First-principles data

When germanium incorporated on the tellurium sublattice (Ge(Te)) in tetradymite-type Sb₂SeTe₂ (site fraction 1/14) is calculated with optB86b-vdW (remark: doubtful: it includes the strain energy of another functional's geometry), the substitution energy is 1.38 eV.

We ran PET-MAD-S 1.6 (machine-learned potential) on indium incorporated on the gold sublattice (In(Au)) (12-fold site) in MgAu₅Al (space group P4/mmm) (site fraction 1/20) and found that its substitution energy is 0.26 eV.

We ran PBEsol+D3(BJ) on aluminum incorporated on the zinc sublattice (Al(Zn)) (site 1 of 2) in Cd₄Zn₂STe₅ (space group P1) (site fraction 1/6) (remark: doubtful: it includes the strain energy of another functional's geometry) and found that its substitution energy is 0.61 eV.

We ran SevenNet-l3i5 (machine-learned potential) on tin incorporated on the indium sublattice (Sn(In)) (next to 2 As and 2 P) in In₂Ga₄PAs₅ (space group Cm) (site fraction 1/6) and found that its substitution energy is 0.48 eV.

We ran OFR2 on tantalum incorporated on the hafnium sublattice (Ta(Hf)) (next to 9 Hf, 1 Mo and 4 Pd) in Hf₄MoPd (space group P4/mmm) (site fraction 1/16) (remark: doubtful: it includes the strain energy of another functional's geometry) and found that its substitution energy is 0.47 eV.

We ran rMS-RPBEl on silver incorporated on the magnesium sublattice (Ag(Mg)) in BaSrMgIn (space group F4̄3m) (site fraction 1/8) (remark: doubtful: it includes the strain energy of another functional's geometry) and found that its substitution energy is -0.22 eV.

We ran PBEsol on Pb substituting for In (next to 2 Hg and 4 Te) in In2HgTe2 (space group P-1) (1 in 12) and found that its substitution energy is 0.09 eV.

When rhodium incorporated on the silicon sublattice (Rh(Si)) in zinc orthosilicate-II (site fraction 1/6) is calculated with HSE06 (remark: doubtful: it includes the strain energy of another functional's geometry), the substitution energy is 9.42 eV.

When cadmium incorporated on the magnesium sublattice (Cd(Mg)) in Sr₄Mg₃ (space group Cmmm) (site fraction 1/12) is calculated with LDA (remark: doubtful: it includes the strain energy of another functional's geometry), the substitution energy is -0.31 eV.

We ran r²SCAN on bismuth incorporated on the niobium sublattice (Bi(Nb)) (site 1 of 2) in HfZrNb₂N₄ (space group P3m1) (site fraction 1/8) and found that its substitution energy is 6.53 eV.

When zirconium incorporated on the hafnium sublattice (Zr(Hf)) in Hf₂Ni₃Cu₄ (space group C2/m) (site fraction 1/8) is calculated with PBEsol, the substitution energy is 0.05 eV.

We ran HSE06 on silver incorporated on the platinum sublattice (Ag(Pt)) (next to 5 Al and 7 Pt) in Pt₅Al₃ (space group Pbam) (site fraction 1/20) (remark: doubtful: it includes the strain energy of another functional's geometry) and found that its substitution energy is 1.53 eV.

We ran r2SCAN+rVV10+SOC on tellurium incorporated on the antimony sublattice (Te(Sb)) (site 3 of 3) in Ga₇AsSb₆ (space group Imm2) (site fraction 1/12) (remark: doubtful: it includes the strain energy of another functional's geometry) and found that its substitution energy is 0.43 eV.

When gallium incorporated on the boron sublattice (Ga(B)) (next to 1 C) in B₆C (space group R3̄m) (site fraction 1/48) is calculated with r²SCAN, the substitution energy is 3.62 eV.

When gallium incorporated on the tin sublattice (Ga(Sn)) in Cu₄ZnSn (space group F4̄3m) (site fraction 1/4) is calculated with PBEsol (remark: doubtful), the substitution energy is 0.26 eV.

We ran PET-OMat-S (machine-learned potential) on Pb substituting for In (next to 4 N) in In3AlN3P (space group P3m1) (1 in 12) and found that its substitution energy is 1.97 eV.

We ran r2SCAN+SOC on V substituting for Ta in TaRe3S4Te4 (space group R3m) (1 in 4) (remark: doubtful: it includes the strain energy of another functional's geometry) and found that its substitution energy is 0.02 eV.

When lead incorporated on the aluminum sublattice (Pb(Al)) in Nb₂CuAl₃ (space group R3̄m) (site fraction 1/12) is calculated with r2SCAN+SOC (remark: doubtful), the substitution energy is 2.72 eV.

When boron incorporated on the carbon sublattice (B(C)) (site 2 of 5) in TiSi₃TaC₅ (space group P3m1) (site fraction 1/20) is calculated with HSE06 (remark: doubtful: it includes the strain energy of another functional's geometry), the substitution energy is 1.49 eV.

We ran r2SCAN+SOC on indium incorporated on the zinc sublattice (In(Zn)) in Rh₃Zn (space group I4/mmm) (site fraction 1/8) (remark: doubtful: it includes the strain energy of another functional's geometry) and found that its substitution energy is 0.07 eV.

When iron incorporated on the rhodium sublattice (Fe(Rh)) in HfRhCoIn (space group I4̄m2) (site fraction 1/8) is calculated with PBEsol (remark: doubtful), the substitution energy is 1.17 eV.

When tin incorporated on the antimony sublattice (Sn(Sb)) (next to 1 Al, 2 Ga and 1 In) in InGa₄AlSb₆ (space group P2) (site fraction 1/24) is calculated with PBEsol (remark: doubtful), the substitution energy is 0.59 eV.

When arsenic incorporated on the sulfur sublattice (As(S)) (site 2 of 6) in Mg₃Cd₄S₆Se (space group Cm) (site fraction 1/12) is calculated with PBEsol (remark: doubtful: it relaxed to a cell whose proportions differ from the given one's by over 8%), the substitution energy is 3.19 eV.

We ran r2SCAN+rVV10 on manganese incorporated on the nickel sublattice (Mn(Ni)) in ZrNiCuZn (space group F4̄3m) (site fraction 1/8) and found that its substitution energy is 1.01 eV.